## bare copper(111), inhibitor layer of FC6H4NH2 (bound by FC6H4NH2 → C6H5NF* + ½ H2), 1.48 nm² cell
r2SCAN+rVV10 results
remark: this method missed its lab check on layers' densities and losses
reaction energy per added molecule (from 0 to 0.7 per nm²): -0.48 eV
reaction energy per added molecule (from 0.7 to 1.3 per nm²): -0.46 eV
reaction energy per added molecule (from 1.3 to 2 per nm²): -0.42 eV
reaction energy per added molecule (from 2 to 2.7 per nm²): -0.43 eV
reaction energy per added molecule (from 2.7 to 3.4 per nm²): -0.42 eV
reaction energy per added molecule (from 3.4 to 4 per nm²): -0.39 eV

## (110) face of bare tungsten, ordered monolayer of the carboxylic acid C7H6O2 (R-COOH → RCOO* + ½ H2, R = phenyl)
BEEF-vdW on rev-vdW-DF2 geometries results
remark: not checked against measurements; a small difference, which magnifies errors
reaction energy per added molecule (on going from 4.04 to 4.72 per nm², negative if favourable): -1.8 eV

## amorphous SiO2 with 4.1 OH/nm², inhibitor layer of pyrrole (bound by pyrrole + OH* → C4H4N* + H2O), 1.45 nm² cell
r2SCAN+rVV10 results
remark: this method missed its lab check on layers' densities and losses; one patch of a glass that a learned potential made; the full layer is unfavourable at 200 °C and 100 Pa; the slab has a lower form; this layer may not form
reaction energy per added molecule (from 2.1 to 2.8 per nm²): 0.78 eV
reaction energy per added molecule (from 2.8 to 3.4 per nm²): 1.17 eV

## amorphous HfO2 with 6.7 OH/nm², inhibitor layer of hexanethiol (bound by HexSH + OH* → C6H13S* + H2O), 1.19 nm² cell
optB88-vdW//r2SCAN+rVV10 results
remark: r2SCAN+rVV10 missed its lab check on layers' densities and losses; one patch of a glass that a learned potential made
reaction energy per added molecule (from 0 to 0.8 per nm²): -0.47 eV
reaction energy per added molecule (from 0.8 to 1.7 per nm²): -0.48 eV
reaction energy per added molecule (from 1.7 to 2.5 per nm²): -0.03 eV
reaction energy per added molecule (from 2.5 to 3.3 per nm²): -0.26 eV

## Al2O3(0001) (α phase, clean surface), ordered monolayer of the carboxylic acid C13H23F3O2 (R-COOH → RCOO* + H*, R = 12,12,12-trifluorododecyl, H* on a surface anion)
optB88-vdW on rev-vdW-DF2 geometries results
remark: not checked against measurements; a small difference, which magnifies errors; at one density or more, includes a rearrangement of the surface; at one density or more, a surface atom has sunk, which raises the work function, and another form may be as low
reaction energy per added molecule (on going from 3.41 to 3.83 per nm², negative if favourable): -3.9 eV

## bare Mo(110), inhibitor layer of pinacolborane (bound by HBpin → BC6H12O2* + ½ H2), 1.54 nm² cell
rev-vdW-DF2//r2SCAN+rVV10 results
remark: r2SCAN+rVV10 missed its lab check on layers' densities and losses; this form may be reached only by further steps
reaction energy per added molecule (from 0 to 0.7 per nm²): -1.89 eV
reaction energy per added molecule (from 0.7 to 1.3 per nm²): -1.93 eV
reaction energy per added molecule (from 1.3 to 2 per nm²): -1.71 eV
reaction energy per added molecule (from 2 to 2.6 per nm²): -1.87 eV

## amorphous Si3N4 with 4.3 NH2 and 4.3 NH per nm², inhibitor layer of benzoic acid (bound by PhCOOH + NH2* → C7H5O2* + NH3), 1.16 nm² cell
ωB97M-V//r2SCAN+rVV10 results
remark: r2SCAN+rVV10 missed its lab check on layers' densities and losses; one patch of a glass that a learned potential made; the slab has a lower form
reaction energy per added molecule (from 0 to 0.9 per nm²): -1.01 eV
reaction energy per added molecule (from 0.9 to 1.7 per nm²): -0.85 eV
reaction energy per added molecule (from 1.7 to 2.6 per nm²): -0.90 eV
reaction energy per added molecule (from 2.6 to 3.4 per nm²): -0.95 eV
reaction energy per added molecule (from 3.4 to 4.3 per nm²): -0.74 eV

## bare TiN(100), ordered monolayer of the amine C18H39N (R-NH2 → RNH2*, R = octadecyl)
rev-vdW-DF2 results
remark: not checked against measurements; a small difference, which magnifies errors
reaction energy per added molecule (on going from 3.20 to 3.74 per nm², negative if favourable): -2.1 eV
reaction energy per added molecule (on going from 3.74 to 4.48 per nm², negative if favourable): -2.2 eV